DFT results

Formula  Symmetry  Method  Remark  Result
intermetallic Y2AuAg3  P4mm, no. 99  DFT-HSE06  -  calculated band gap 0.00 eV
intermetallic Mn2Fe5Pd  Imm2, no. 44  MACE-MPA-0 (machine-learned potential)  not the ground state; without LO-TO splitting  top optical phonon 254 cm⁻¹